DFT results

According to LAK on r2SCAN geometries, GaAlAs2 (P-4m2) with Mg on 12.5% of the Ga sites (1.4×10²¹ cm⁻³) (ordered alloy, periodic array of neutral dopants, at the undoped r2SCAN lattice, no spin-orbit coupling) (remark: not checked against measurements) has a shift of the lowest split CBM level upon doping of 0.059 eV, a spectral weight of the lowest level formed by splitting of the conduction band edge Ec of 49 %, a change in energy on doping of the second-lowest level arising from the conduction band edge splitting of 0.423 eV and a fraction of conduction-band-edge spectral weight in the second lowest of the split levels of 36 %.
At the TASK on r2SCAN geometries level, cubic ZnS (F-43m) with a 3.12% Ga fraction on the Zn sublattice (8.0×10²⁰ cm⁻³) (regularly spaced neutral dopants, constrained to the pristine r2SCAN cell, no SO coupling) (remark: not checked against measurements; the conduction band edge is ill-defined) shows a doping-induced shift ΔE of the lowest sublevel of the split CB edge for minority-spin electrons of -0.321 eV, a spectral weight of the lowest component of the split conduction band minimum in the minority-spin channel of 53 %, a ΔE_CBM (doped − undoped, 2nd-lowest sublevel, minority spin) of 0.227 eV and a spectral weight of the second-lowest CBM-derived level (minority spin) of 45 %.
According to LAK on r2SCAN geometries, sulfur-doped GaP (F-43m) with a dopant concentration of 7.7×10²⁰ atoms/cm³ (3.12% of the phosphorus replaced) (regularly spaced neutral dopants, constrained to the pristine r2SCAN cell, no SO coupling) (remark: not checked against measurements) has a shift of the lowest split CBM level upon doping of -0.061 eV, a spectral weight of the lowest level formed by splitting of the conduction band edge Ec of 87 %, a change in energy on doping of the second-lowest level arising from the conduction band edge splitting of 0.246 eV and a fraction of conduction-band-edge spectral weight in the second lowest of the split levels of 8 %.
According to TASK on r2SCAN geometries, BP (F-43m) with C on 3.12% of the B sites (1.3×10²¹ cm⁻³) (periodic array of neutral dopants, at the undoped r2SCAN lattice, no spin-orbit coupling) (remark: not checked against measurements) has a shift of the lowest split CBM level upon doping of -0.185 eV, a spectral weight of the lowest level formed by splitting of the conduction band edge Ec of 75 %, a change in energy on doping of the second-lowest level arising from the conduction band edge splitting of 0.035 eV and a fraction of conduction-band-edge spectral weight in the second lowest of the split levels of 18 %.
At the LAK on r2SCAN geometries level, Sb-doped AlN (P63mc, 2.78% of N sites substituted, 1.3×10²¹ cm⁻³) (regularly spaced neutral dopants, constrained to the pristine r2SCAN cell, no SO coupling) (remark: not checked against measurements) shows a shift of the lowest split CBM level upon doping of -0.129 eV, a spectral weight of the lowest level formed by splitting of the conduction band edge Ec of 82 %, a change in energy on doping of the second-lowest level arising from the conduction band edge splitting of 1.276 eV and a fraction of conduction-band-edge spectral weight in the second lowest of the split levels of 8 %.
At the HSE06 on r2SCAN geometries level, Zn2SnO4 (P4122) with 12.5% of the Zn sites occupied by Sb (3.1×10²¹ cm⁻³) (r2SCAN cell dimensions of the dopant-free crystal, periodic neutral dopants on 4-coordinate sites with O ligands, local point group 2, spin-orbit effects excluded) (remark: not checked against measurements; its carriers are neither clearly free nor bound; the conduction band edge is ill-defined) shows a shift of the lowest split CBM level upon doping of -2.740 eV, a spectral weight of the lowest level formed by splitting of the conduction band edge Ec of 39 %, a change in energy on doping of the second-lowest level arising from the conduction band edge splitting of 0.475 eV and a fraction of conduction-band-edge spectral weight in the second lowest of the split levels of 55 %.
At the TASK on r2SCAN geometries level, MgZnO2:In (space group Pmc2₁) with In substituting 6.25% of Mg, [In_Mg] = 1.3×10²¹ cm⁻³ (non-SOC calculation, ordered alloy host at its undoped r2SCAN lattice constants, periodic neutral impurity array) (remark: not checked against measurements) shows a shift of the lowest split CBM level upon doping of -0.430 eV, a spectral weight of the lowest level formed by splitting of the conduction band edge Ec of 90 %, a change in energy on doping of the second-lowest level arising from the conduction band edge splitting of 1.784 eV and a fraction of conduction-band-edge spectral weight in the second lowest of the split levels of 9 %.
At the TASK on r2SCAN geometries level, MgZnO2:Ge (space group Pmc2₁) with Ge substituting 12.5% of Zn, [Ge_Zn] = 2.6×10²¹ cm⁻³ (ordered alloy, charge-neutral dopants repeated periodically, cell at the pristine-host r2SCAN lattice, dopant site symmetry m (Cs), spin-orbit omitted) (remark: not checked against measurements; the host is distorted throughout the cell; another form is close in energy, and other methods may prefer it; the conduction band edge is ill-defined) shows a shift of the lowest split CBM level upon doping of -2.532 eV, a spectral weight of the lowest level formed by splitting of the conduction band edge Ec of 28 %, a change in energy on doping of the second-lowest level arising from the conduction band edge splitting of 0.778 eV and a fraction of conduction-band-edge spectral weight in the second lowest of the split levels of 64 %.
At the r2SCAN on r2SCAN+rVV10 geometries level, N-substituted 2H-MoTe2 (P63/mmc, 2.08% of Te replaced, N_N = 5.4×10²⁰ cm⁻³) (layered bulk crystal, periodic neutral dopants, pristine r2SCAN+rVV10 cell, no SOC) (remark: not checked against measurements; its carriers are neither clearly free nor bound) shows a doping-induced shift ΔE of the lowest sublevel of the split CB edge for minority-spin electrons of 0.028 eV, a spectral weight of the lowest component of the split conduction band minimum in the minority-spin channel of 50 %, a ΔE_CBM (doped − undoped, 2nd-lowest sublevel, minority spin) of 0.129 eV and a spectral weight of the second-lowest CBM-derived level (minority spin) of 31 %.
At the r2SCAN level, AlAs (F-43m) with C on 1.56% of the As sites (3.4×10²⁰ cm⁻³) (periodic array of neutral dopants, at the undoped r2SCAN lattice, no spin-orbit coupling) (remark: not checked against measurements) shows a shift of the lowest split CBM level upon doping of -0.001 eV, a spectral weight of the lowest level formed by splitting of the conduction band edge Ec of 66 %, a change in energy on doping of the second-lowest level arising from the conduction band edge splitting of 0.055 eV and a fraction of conduction-band-edge spectral weight in the second lowest of the split levels of 33 %.
At the HSE06 on r2SCAN geometries level, selenium-doped SiGe (F-43m) with a dopant concentration of 3.7×10²⁰ atoms/cm³ (1.56% of the germanium replaced) (non-SOC calculation, ordered alloy host at its undoped r2SCAN lattice constants, periodic neutral impurity array) (remark: not checked against measurements; its carriers are neither clearly free nor bound; the conduction band edge is ill-defined) shows a shift of the lowest split CBM level upon doping of -0.276 eV, a spectral weight of the lowest level formed by splitting of the conduction band edge Ec of 38 %, a change in energy on doping of the second-lowest level arising from the conduction band edge splitting of 0.039 eV, a fraction of conduction-band-edge spectral weight in the second lowest of the split levels of 36 %, a change in energy on doping of the third-lowest component of the split conduction band edge of 0.184 eV and a SW of the third-lowest conduction-band-edge sublevel of 25 %.
According to HSE06 on r2SCAN geometries, AlSb (F-43m) with Ge on 6.25% of the Al sites (1.1×10²¹ cm⁻³) (periodic array of neutral dopants, at the undoped r2SCAN+rVV10 lattice, no spin-orbit coupling) (remark: not checked against measurements; its carriers are neither clearly free nor bound; the conduction band edge is ill-defined) has a doping-induced shift ΔE of the lowest sublevel of the split CB edge for minority-spin electrons of -0.386 eV, a spectral weight of the lowest component of the split conduction band minimum in the minority-spin channel of 25 %, a ΔE_CBM (doped − undoped, 2nd-lowest sublevel, minority spin) of 0.055 eV and a spectral weight of the second-lowest CBM-derived level (minority spin) of 73 %.
At the TASK on r2SCAN geometries level, carbon-doped InSb (F-43m) with a dopant concentration of 4.5×10²⁰ atoms/cm³ (3.12% of the indium replaced) (periodically arranged neutral impurities, cell dimensions from r2SCAN+rVV10 for the undoped crystal, no spin-orbit interaction) (remark: not checked against measurements; its carriers are neither clearly free nor bound; the conduction band edge is ill-defined) shows a shift of the lowest split CBM level upon doping of -0.686 eV, a spectral weight of the lowest level formed by splitting of the conduction band edge Ec of 50 %, a change in energy on doping of the second-lowest level arising from the conduction band edge splitting of 0.435 eV and a fraction of conduction-band-edge spectral weight in the second lowest of the split levels of 40 %.
According to LAK on r2SCAN+rVV10 geometries, Ge-substituted 2H-WSe2 (P63/mmc, 2.08% of Se replaced, N_Ge = 6.7×10²⁰ cm⁻³) (layered bulk crystal, periodic neutral dopants, pristine r2SCAN+rVV10 cell, no SOC) (remark: not checked against measurements) has a shift of the lowest split CBM level upon doping of -0.049 eV, a spectral weight of the lowest level formed by splitting of the conduction band edge Ec of 33 %, a change in energy on doping of the second-lowest level arising from the conduction band edge splitting of 0.036 eV and a fraction of conduction-band-edge spectral weight in the second lowest of the split levels of 53 %.
At the LAK on r2SCAN+rVV10 geometries level, Ti-substituted 2H-MoSe2 (P63/mmc, 4.17% of Mo replaced, N_Ti = 6.7×10²⁰ cm⁻³) (layered bulk crystal, periodic neutral dopants, pristine r2SCAN+rVV10 cell, no SOC) (remark: not checked against measurements) shows a shift of the lowest split CBM level upon doping of 0.010 eV, a spectral weight of the lowest level formed by splitting of the conduction band edge Ec of 47 %, a change in energy on doping of the second-lowest level arising from the conduction band edge splitting of 0.089 eV and a fraction of conduction-band-edge spectral weight in the second lowest of the split levels of 49 %.
According to r2SCAN on r2SCAN+rVV10 geometries, F-substituted 2H-WS2 (P63/mmc, 1% of S replaced, N_F = 3.7×10²⁰ cm⁻³) (layered bulk, q = 0 dopants in a periodic supercell, cell fixed at the host r2SCAN+rVV10 lattice, dopant site m, spin-orbit coupling not included) (remark: not checked against measurements; another form is close in energy, and other methods may prefer it; the conduction band edge is ill-defined) has a doping-induced shift ΔE of the lowest sublevel of the split CB edge for minority-spin electrons of -0.066 eV, a spectral weight of the lowest component of the split conduction band minimum in the minority-spin channel of 30 %, a ΔE_CBM (doped − undoped, 2nd-lowest sublevel, minority spin) of 0.016 eV and a spectral weight of the second-lowest CBM-derived level (minority spin) of 63 %.
According to TASK on r2SCAN geometries, cubic SrTiO3 (Pm-3m) with Ce on 3.7% of the Ti sites (6.2×10²⁰ cm⁻³) (periodic array of neutral dopants, at the undoped r2SCAN lattice, no spin-orbit coupling) (remark: not checked against measurements; forms that distort the whole host were lower) has a shift of the lowest split CBM level upon doping of 0.033 eV, a spectral weight of the lowest level formed by splitting of the conduction band edge Ec of 81 %, a change in energy on doping of the second-lowest level arising from the conduction band edge splitting of 0.323 eV and a fraction of conduction-band-edge spectral weight in the second lowest of the split levels of 17 %.
According to r2SCAN, 4H-SiC (P63mc) doped with 7.6×10²⁰ cm⁻³ Te (1.56% of the C sublattice) (periodic array of neutral dopants, hexagonal site beside 4 Si, at the undoped r2SCAN lattice, site symmetry m, no SOC) (remark: not checked against measurements; another form is close in energy, and other methods may prefer it) has a shift of the lowest split CBM level upon doping of -0.926 eV, a spectral weight of the lowest level formed by splitting of the conduction band edge Ec of 13 %, a change in energy on doping of the second-lowest level arising from the conduction band edge splitting of -0.112 eV, a fraction of conduction-band-edge spectral weight in the second lowest of the split levels of 15 %, a change in energy on doping of the third-lowest component of the split conduction band edge of -0.022 eV and a SW of the third-lowest conduction-band-edge sublevel of 59 %.
According to r2SCAN, beta-Ga2O3 (C2/m) containing 1.6×10²¹ bismuth atoms per cubic centimeter in place of 4.17% of its gallium atoms (neutral impurity under periodic boundary conditions, site surrounded by 6 O, site-symmetry group m (Cs), cell held at the undoped r2SCAN lattice, without spin-orbit coupling) (remark: not checked against measurements; the conduction band edge is ill-defined) has a shift of the lowest split CBM level upon doping of -1.875 eV, a spectral weight of the lowest level formed by splitting of the conduction band edge Ec of 27 %, a change in energy on doping of the second-lowest level arising from the conduction band edge splitting of 0.409 eV and a fraction of conduction-band-edge spectral weight in the second lowest of the split levels of 71 %.
At the LAK on r2SCAN geometries level, BAs (space group F-43m) doped with O to 1.1×10²¹ cm⁻³ (3.12% substitution of As) (ordered uncharged dopants of point symmetry mm2, r2SCAN-optimized lattice of the undoped material, spin-orbit effects ignored) (remark: not checked against measurements; another form is close in energy, and other methods may prefer it; the conduction band edge is ill-defined) shows a doping-induced shift ΔE of the lowest sublevel of the split CB edge for minority-spin electrons of -0.307 eV, a spectral weight of the lowest component of the split conduction band minimum in the minority-spin channel of 29 %, a ΔE_CBM (doped − undoped, 2nd-lowest sublevel, minority spin) of 0.071 eV, a spectral weight of the second-lowest CBM-derived level (minority spin) of 23 %, an energy shift with doping of the third-lowest level split from the conduction band edge (minority spin) of 0.345 eV and a third-lowest split CB-edge level spectral weight, minority spin of 43 %.
At the TASK on r2SCAN geometries level, Zn2SnO4 (P4122) with 12.5% of the Zn sites occupied by Si (3.1×10²¹ cm⁻³) (r2SCAN cell dimensions of the dopant-free crystal, periodic neutral dopants on 4-coordinate sites with O ligands, local point group 1, spin-orbit effects excluded) (remark: not checked against measurements; the host is distorted throughout the cell; the conduction band edge is ill-defined) shows a shift of the lowest split CBM level upon doping of -1.261 eV, a spectral weight of the lowest level formed by splitting of the conduction band edge Ec of 61 %, a change in energy on doping of the second-lowest level arising from the conduction band edge splitting of 0.868 eV and a fraction of conduction-band-edge spectral weight in the second lowest of the split levels of 25 %.
At the r2SCAN level, c-BN:C (F-43m) with C_N on 6.25% of N sites, 5.3×10²¹ cm⁻³ (regularly spaced neutral dopants, constrained to the pristine r2SCAN cell, no SO coupling) (remark: not checked against measurements) shows a shift of the lowest split CBM level upon doping of 0.150 eV, a spectral weight of the lowest level formed by splitting of the conduction band edge Ec of 67 %, a change in energy on doping of the second-lowest level arising from the conduction band edge splitting of 0.376 eV and a fraction of conduction-band-edge spectral weight in the second lowest of the split levels of 33 %.
At the r2SCAN level, c-SrTiO3:Zr (Pm-3m) with Zr_Ti on 12.5% of Ti sites, 2.1×10²¹ cm⁻³ (regularly spaced neutral dopants, constrained to the pristine r2SCAN cell, no SO coupling) (remark: not checked against measurements; forms that distort the whole host were lower) shows a shift of the lowest split CBM level upon doping of 0.052 eV, a spectral weight of the lowest level formed by splitting of the conduction band edge Ec of 74 %, a change in energy on doping of the second-lowest level arising from the conduction band edge splitting of 0.423 eV and a fraction of conduction-band-edge spectral weight in the second lowest of the split levels of 24 %.
According to r2SCAN, SiC (polytype 3C, space group F-43m, dopant V, C-site dopant occupancy 3.12%, concentration 1.5×10²¹ cm⁻³) (neutral dopants in a periodic supercell, lattice constants fixed at the undoped r2SCAN values, 3m site symmetry, without SOC) (remark: not checked against measurements; its carriers are neither clearly free nor bound; the conduction band edge is ill-defined) has a dopant-induced energy shift of the lowest level arising from conduction-band-edge splitting in the majority-spin channel of -0.726 eV, a fraction of the majority-spin conduction-band-edge spectral weight in the lowest of its split levels of 16 %, a doping-induced shift of the second-lowest majority-spin CBM sublevel of -0.586 eV, a majority-spin spectral weight of the second-lowest split conduction-band-edge level of 36 %, a shift on doping of the third-lowest level of the split conduction band edge (majority spin) of 0.595 eV and a majority-spin spectral weight of the third-lowest split conduction-band-edge level of 28 %.